Simulation summary

monoclinic Mo$_{2}$Tm$_{2}$C$_{3}$ (C2/m), (100) slab, top layer a half layer of C, then Tm; r2SCAN; surface energy σ: 2.6 J/m²
Pt$_{3}$In$_{0.25}$Zr$_{0.75}$ (Pm$\bar{3}$m), random-alloy phase; r2SCAN; average Pt–In bond length: 2.86 Å; average Pt–Zr bond length: 2.84 Å
Sc3InS6 (R3), Sc vacancy, site 3a at 0 0 0; HSE06; E(+/3+) - E$_{VBM}$: 0.68 eV; E$_{CBM}$ - E(+/3+): 1.72 eV
YBi(PO4)2 (I-4m2), V on Y's site; HSE06 (remark: further charges may be stable); E(0/+) - E$_{VBM}$: 0.70 eV; E$_{CBM}$ - E(0/+): 5.54 eV; E(-/0) - E$_{VBM}$: 2.77 eV; E$_{CBM}$ - E(-/0): 3.47 eV; E(4-/-) - E$_{VBM}$: 5.62 eV; E$_{CBM}$ - E(4-/-): 0.63 eV
BaAg2MgV2O8 (P-3), (0001) surface, ending in half a plane of Ba over O, from the bulk band edges; HSE06; E$_{vac}$ − E$_{CBM}$: 1.5 eV
Ca2ZnAsN (P21/m), (001) surface, ending in Ca over As, from the bulk band edges; r2SCAN; VBM depth below vacuum: 2.4 eV
CdZn3O4 (Pmn21), Li on Zn's site, site 4b at 0.25 0.34 0.5; r²SCAN with HSE06 band edges; E(-/0) - E$_{VBM}$: 0.14 eV; E$_{CBM}$ - E(-/0): 1.85 eV
orthorhombic MoYC$_{2}$ (Pnma), dilute substitutional O impurity at the C site (O$_{C}$); r2SCAN; ΔH$_{sol}$ at saturation: 0.75 eV; ΔV on adding the solute: -1.0 Å³ per solute atom
triclinic BiGd$_{3}$O$_{7}$ (P$\bar{1}$); r2SCAN; nearest-neighbour bond length d(Bi–O): 2.06 Å; nearest-neighbour bond length d(Gd–O): 2.24 Å
rhombohedral ErTlS$_{2}$ (R$\bar{3}$m), (10$\bar{1}$4) slab, top layer S, then TlEr; r²SCAN+rVV10 (remark: 4f levels left out); direction-averaged surface stress (tensile positive): 0.5 N/m
tetragonal Mg$_{2}$BaP$_{2}$ (I4/mmm), (101) slab, top layer P, then Mg; r2SCAN; direction-averaged surface stress (tensile positive): 0.3 N/m
Ba2TiS4 (P21/m), N on S's site, site 4f at -0.01 0.01 0.72; r²SCAN+rVV10 with HSE06 band edges; E(+/2+) - E$_{VBM}$: 0.21 eV; E$_{CBM}$ - E(+/2+): 3.09 eV; E(-/+) - E$_{VBM}$: 1.03 eV; E$_{CBM}$ - E(-/+): 2.27 eV
monoclinic LaSbS$_{2}$Br$_{2}$ (P2$_{1}$/c), substitutional Te impurity at the Sb site (Te$_{Sb}$), site 4e at 0.23 0.05 0.96; r²SCAN+rVV10 with HSE06 band edges; number of unpaired spins in charge state +1: 0.00; number of unpaired spins in charge state 0: 1; number of unpaired spins in charge state -1: 0.00
monoclinic GeSiS$_{3}$ (P2$_{1}$/c), antisite S on the Ge sublattice (S$_{Ge}$); r²SCAN+rVV10 with HSE06 band edges (remark: further charges may be stable); emission FWHM at 300 K for electron capture in charge state -3: 0.34 eV
monoclinic Ag$_{3}$CsSe$_{2}$ (C2/m); r²SCAN+rVV10; E$_{form}$: -0.5 eV per atom
Sr2TmTaO6 (P2_1/c, #14), (010) surface, O termination above O and SrO, from the bulk band edges; HSE06 (remark: 4f levels left out); E$_{vac}$ − E$_{CBM}$: 1.8 eV
wurtzite-stannite copper zinc silicon selenide; r2SCAN; mean atomic volume: 21 A^3/atom
tetragonal AgPt$_{2}$Pd$_{3}$ (P4/mmm), (101) slab, top layer Pd (out of PdPt), then Pt (out of PdPt) and PdAg; r2SCAN; vertical relaxation of surface palladium (negative towards the centre of the slab): -0.18 Å
6H-perovskite Ru$_{2}$BiBa$_{3}$O$_{9}$, (130) slab, top layer a half layer of O, then Ba$_{3}$BiRu$_{2}$O$_{3}$, from the bulk band edges; HSE06; VBM depth below vacuum: 4.9 eV
tetragonal tricalcium aluminate (Ca$_{3}$Al$_{2}$O$_{6}$) (I4/mmm), substitutional N impurity at the O site (N$_{O}$), site 4e at 0 0 0.3, in the growth that favours it most; r²SCAN with HSE06 band edges; E$_{f}$(q = +1, E$_{F}$ = E$_{VBM}$): 2.45 eV; E$_{f}$(q = 0, E$_{F}$ = E$_{VBM}$): 2.46 eV; E$_{f}$(q = -1, E$_{F}$ = E$_{VBM}$): 3.87 eV
tetragonal CuTiBaAs$_{2}$ (I$\bar{4}$m2), Si in dilute solid solution; r2SCAN (remark: it replaces As); ΔH$_{sol}$ at saturation: 0.76 eV; ΔV on adding the solute: -0.6 Å³ per solute atom
trigonal Zn$_{2}$MgN$_{2}$ (P$\bar{3}$m1), (01$\bar{1}$1) slab, top layer N, then MgZn$_{2}$; r2SCAN; vertical relaxation of surface nitrogen (negative towards the centre of the slab): -0.12 Å
monoclinic AuGeP (C2), (100) slab, top layer P, then Ge; r2SCAN; E$_{vac}$ − E$_{F}$: 5.1 eV
NaMg(SO4)F (C2/c), (110) surface, ending in O over NaSO, from the bulk band edges; r2SCAN; VBM depth below vacuum: 8.5 eV
tetragonal strontium lanthanum gallate (SrLaGaO$_{4}$) (I4mm), vacancy on the Sr sublattice (V$_{Sr}$); r²SCAN with HSE06 band edges (remark: further charges may be stable); E$_{ZPL}$ (electron capture, initial charge -1): 3.38 eV; structural relaxation energy after a defect of charge -1 captures an electron: 1.35 eV; avg. phonon energy (e⁻ capture at q = -1): 38 meV; Huang–Rhys factor (lower bound) for electron capture in the -1 charge state: 35.7; classical barrier for nonradiative electron capture in the -1 charge state: 0.76 eV; luminescence band maximum for radiative capture of an electron by the defect with charge -1: 2.03 eV
orthorhombic MgCs$_{2}$Cl$_{4}$ (Pnma), (100) slab, top layer Cs, then a half layer of Cl and Cs, from the bulk band edges; HSE06; E$_{vac}$ − E$_{CBM}$: 0.3 eV
trigonal Zn$_{2}$CaAs$_{2}$ (P$\bar{3}$m1), substitutional Yb impurity at the Ca site (Yb$_{Ca}$); r²SCAN with HSE06 band edges; E$_{ZPL}$ (electron capture, initial charge +1): 0.47 eV; structural relaxation energy after a defect of charge +1 captures an electron: 0.08 eV; luminescence band maximum for radiative capture of an electron by the defect with charge +1: 0.38 eV; emission FWHM at 300 K for electron capture in charge state +1: 0.16 eV
β-Ga2O3 (C2/m), S on O's site next to Zn on Ga's site; PBE0 (remark: S_O–Zn_Ga(+5) can rearrange into a lower defect; S_O–Zn_Ga(+5) has rearranged away from the named sites; S_O–Zn_Ga(+5) may not be converged; the host may rearrange around S_O–Zn_Ga(+5); S_O(+4) may not be converged; the host may rearrange around S_O(+4)); binding energy E$_{b}$ ((S$_{O}$–Zn$_{Ga}$)$^{5+}$ from S$_{O}^{4+}$ + Zn$_{Ga}^{+}$, positive = bound): 3.43 eV
Sr$_{3}$V$_{0.5}$Ti$_{1.5}$O$_{7}$ (I4/mmm), random-alloy phase; r²SCAN+U; E$_{form}$: -3.3 eV per atom
ScV2Al20 (Fd-3m), (111) surface, ending in Sc over 3 Al; r2SCAN; E$_{vac}$ − E$_{F}$: 3.9 eV
orthorhombic FeBa$_{2}$SbS$_{5}$ (Pnma), (011) slab, top layer BaS, then SbS$_{2}$; r²SCAN+rVV10; vertical relaxation of surface sulfur (negative towards the centre of the slab): -0.07 Å; vertical relaxation of surface barium (negative towards the centre of the slab): -0.18 Å
Al$_{0.891}$Ga$_{0.109}$As (F$\bar{4}$3m), random-alloy phase; r2SCAN; mean atomic volume: 23 A^3/atom